| crystal | system | functional | remark | result |
|---|---|---|---|---|
| Mo(CO)6 adsorbed on Si(100)-(2×1), with one Cl on each dimer atom | coverage 0.85 per nm², intact | HSE06-D3//r2SCAN+rVV10 | not checked against measurements | adsorbate binding energy Eb (more negative = stronger binding) -0.38 eV |
| GeH4 adsorbed on bare α-quartz SiO2(0001), closed by siloxane bridges | coverage 0.70 per nm², intact | rev-vdW-DF2//r2SCAN+rVV10 | not checked against measurements | adsorbate binding energy Eb (more negative = stronger binding) -0.17 eV |
| NH3 on F-terminated monoclinic HfO2(-111), 18.3 F per nm² | undissociated, 0.76 molecules/nm² | ωB97M-V//r2SCAN+rVV10 | not checked against measurements; the surface is metastable, as it has a lower form; a bond of the surface opens | adsorbate binding energy Eb (more negative = stronger binding) -1.42 eV |
| Ru(C2H5)Cp(CO)2 adsorbed on Ru(0001) precovered with 7.5 H per nm² | periodic surface cell of 1.59 square nanometres | RPBE//rev-vdW-DF2 | the same calculation in rev-vdW-DF2 missed its lab check on clean surfaces | adsorption energy ΔE_ads (exothermic negative) -0.04 eV; ΔE_ads relative to the clean surface (positive = weaker adsorption) 0.30 eV |
| Mo(C6H6)2 adsorbed on the Mo(110) surface precovered with 11.4 × 10^14 H atoms/cm² | periodic surface cell of 1.75 square nanometres | rev-vdW-DF2 | this method missed its lab check on clean surfaces | adsorption energy ΔE_ads (exothermic negative) -1.68 eV; ΔE_ads relative to the clean surface (positive = weaker adsorption) 0.35 eV |
| adsorbed OH on a fluorinated α-Al2O3 (0001) surface carrying 15.3 bridging F atoms per nm² | undissociated, 0.73 molecules/nm² | rev-vdW-DF2//r2SCAN+rVV10 | not checked against measurements | adsorbate binding energy Eb (more negative = stronger binding) -0.11 eV |